First-principles data

compound	space group	case	method	mean atomic volume [Å³/atom]
Au<sub>6</sub>GaPd	I4/mmm	-	DFT-r2SCAN	16.9
CaPtS3	P63/mmc	-	DFT-r2SCAN	21.9
Al<sub>3</sub>As<sub>6</sub>Bi<sub>2</sub>Ga<sub>4</sub>In	Cm	-	GFN1-xTB (tight binding)	26.1
Ge<sub>3</sub>Si	C2/m	[100] axis strained uniaxially by +1%	Tersoff (force field)	22.1
Ti2Se3	R-3m	-	vdW-DF3-opt1	20.0
PbCd3SeTe3	Pmm2	-0.5% biaxial strain in the (001) plane	PET-OMat-S (machine-learned potential)	37.4
Fe<sub>3</sub>MnNi<sub>3</sub>Pt	P-4m2	-	DFT-r2SCAN	12.1
B<sub>2</sub>FeW<sub>2</sub>	P4/mbm	-	PET-OMat-S (machine-learned potential)	10.6
Bi<sub>2</sub>InSn<sub>2</sub>Tl	Cm	-	PET-OMAD-S (machine-learned potential)	28.2
IrO<sub>6</sub>Sr<sub>2</sub>Zr	C2/m	pressurized to 6 GPa	DFT-PBEsol	12.5
Ge<sub>8</sub>S<sub>3</sub>Se<sub>4</sub>Te	P4/mmm	-	DFT-r2SCAN	21.8
HfO<sub>2</sub>TiZr<sub>2</sub>	Pm	Pm-ordered, unlike-pair fraction 46%	DFT-PBEsol	14.6